Simulation summary

Calculations on the (1 0 0) surface plane of Sc5SiTe4 (space group I4/m) (13.6 Å thick film) with HSE06 (remark: doubtful: it includes the strain energy of another functional's geometry) yield an E_surf of 0.86 J/m2. Calculations on neutral aluminum on the tantalum site in Al7Ta (space group Fm-3m) (64-atom simulation cell) with HSEsol yield a density of states within about 0.4 eV of the Fermi energy of 0.466 states/eV per atom. With r2SCAN, we obtain for titanium replacing rhodium in B2 InRh (1 in every 16 substituted) (remark: doubtful) an energy of substitution of 1.07 eV. Calculations on La5O12Sn2 (space group C2/m) with vdW-DF2 yield a density of states within about 0.4 eV of the Fermi energy of 0.908 states/eV per atom. Calculations on a 2D sheet of HfS3SeTa (space group Pm) (2 layers thick) with rVV10 yield a density of states within about 0.2 eV of the Fermi energy of 0.405 states/eV per atom. With SCAN0, we obtain for Cd substituting for Zn in Mg2ZnO3 (space group P42/mmc) (1 in 8) a calculated widest DOS gap near the Fermi level EF of 4.443 eV and a calculated energy separation between the highest filled and lowest empty states of 4.443 eV. With HSE06, we obtain for Ga2Ti5Zn (space group I4/mmm) (remark: doubtful: it includes the strain energy of another functional's geometry) an E_f of -0.29 eV per atom. Calculations on RhCo2Pt (space group I-4m2) with r2SCAN-L yield a net magnetic moment μ of 1.25 μB/atom. Calculations on the (1 0 0) surface plane of Ba4BiOP (space group I4mm) (5.1 Å thick film) with r2SCAN+rVV10 yield an electron affinity χ of 1.29 eV. With mTASK, we obtain for Mo substituting for Ag in chalcopyrite AgInS2 (space group I-42d) (1 in 8) (remark: doubtful) a net magnetic moment of the simulation cell (spin only) of 0.926 μ_B. Calculations on bismuth replacing tantalum in α-CTa2 (1 in every 18 substituted) with MACE-MPA-0 (machine-learned potential) yield an energy of substitution of 4.79 eV. With SOGGA, we obtain for the (1 1 0) surface plane of Sc2TiZn3 (space group P4/mmm) (13.7 Å thick film) a work function Φ of 3.91 eV. With BLYP, we obtain for Cu4HfZn4 (space group I4/mmm) a density of states within about 0.4 eV of the Fermi energy of 0.359 states/eV per atom. Calculations on a (100) thin film of GaInN2 (~8 Å thick ({11-20} of the parent hexagonal lattice), outermost In replaced by Al) with HISS yield a calculated band gap of 2.81 eV. With GAM, we obtain for iridium replacing platinum in A15 PtTi3 (dopant: Ir, 25%) a density of states within about 0.4 eV of the Fermi energy of 1.331 states/eV per atom. Calculations on the (1 1 0) surface plane of AgBaSe3Y (space group Cmcm) (8.1 Å thick film) with LDA yield an electron affinity χ of 3.03 eV. With r2SCAN, we obtain for lithium replacing silicon (site 2 of 3) in Nb5Si3 (space group Fmmm) (1 in every 12 substituted) a density of states within about 0.4 eV of the Fermi energy of 0.350 states/eV per atom. Calculations on a neutral copper vacancy defect (site 3 of 4) in Cu3P (space group P6_3cm) (24-atom simulation cell) with r2SCAN yield a density of states within about 0.4 eV of the Fermi energy of 0.172 states/eV per atom. With r2SCAN, we obtain for Co7Ga4Mn4Pd (space group Fd-3m) (far configuration) a density of states within about 0.4 eV of the Fermi energy of 0.641 states/eV per atom, a degree of spin polarisation around EF of 6.77 %, a net magnetic moment of the simulation cell (spin only) of 36.83 μ_B and a maximum local spin moment of 3.308 μ_B. With BEEF-vdW, we obtain for carbon replacing nitrogen in NPdVZr2 (space group P4/mmm) (1 in every 6 substituted) (remark: doubtful: the cells may be in different spin or electronic states, so their differences needn't come from the stated change) a density of states within about 0.4 eV of the Fermi energy of 0.786 states/eV per atom and a net magnetic moment of the simulation cell (spin only) of 6.514 μ_B. Calculations on the (1 1 0) surface plane of Cu2MgY (space group Fm-3m) (9.3 Å thick film) with PBEsol yield a density of states within about 0.2 eV of the Fermi energy of 0.797 states/eV per atom. With vdW-DF3-opt2, we obtain for Co2MoSi3 (space group R3m) (remark: doubtful: the gap is so narrow that the bands may be inverted) an effective mass of electrons of 1.39 m_0. With rVV10, we obtain for Pb substituting for Ti (site 4 of 4) in HfTi4NbN6 (space group Pm) (1 in 8) a density of states within about 0.4 eV of the Fermi energy of 0.382 states/eV per atom. Calculations on a (11-20) film of CaGe2 (about 10 Å thick, with Mg for the outermost Ca) with PBEsol yield an average nearest-neighbor distance ⟨dNN⟩ of 2.615 angstrom, a thickness excluding van der Waals radii of 7.797 angstrom and a nearest-neighbour separation between a substitutional atom and the host film of 2.747 angstrom. With r2SCAN+D3(BJ)-ATM, we obtain for the (11-20) surface plane of Cd2Mg2Se3Te (space group R3m) (6.5 Å thick film) an electron affinity χ of 3.53 eV. With AM05, we obtain for a neutral fluorine interstitial in F2Hg3S2 (space group I2_13) (28-atom simulation cell) a net magnetic moment of the simulation cell (spin only) of 1 μ_B and a maximum local spin moment of 0.443 μ_B. Calculations on a neutral germanium vacancy defect in Ge2Mn2Y (space group I4/mmm) (25-atom simulation cell) with LDA yield a density of states within about 0.4 eV of the Fermi energy of 0.909 states/eV per atom, a degree of spin polarisation around EF of -26.27 %, a net magnetic moment of the simulation cell (spin only) of 33.37 μ_B and a maximum local spin moment of 3.691 μ_B. With LDA, we obtain for Mo3S2SeTe3 (space group Cm) (remark: doubtful: it includes the strain energy of another functional's geometry) an E_f of -0.56 eV per atom. Calculations on neutral copper on the iron site in AgCuFe2O4 (space group P-6m2) (32-atom simulation cell) with r2SCAN+rVV10 (remark: doubtful) yield a net magnetic moment of the simulation cell (spin only) of 33 μ_B and a maximum local spin moment of 4.050 μ_B. With HSE06, we obtain for a neutral Ge-on-Pd antisite (site 3 of 3) in Sr2Pd4CuGe3 (space group P-4m2) (30-atom cell) a density of states within about 0.4 eV of the Fermi energy of 0.394 states/eV per atom. With PBEsol, we obtain for Co2RuTa (space group I4/mmm) a density of states within about 0.2 eV of the Fermi energy of 0.815 states/eV per atom, an average Fermi velocity of 3.049 10⁵ m/s, a GH of 145.1 GPa, a Young's modulus (Voigt–Reuss–Hill average) of 371.4 GPa, a c11 of 404.5 GPa and a c12 of 257.4 GPa. With MACE-MPA-0 (machine-learned potential), we obtain for BaBiCu (space group I4_1md) a compression modulus of 34 GPa.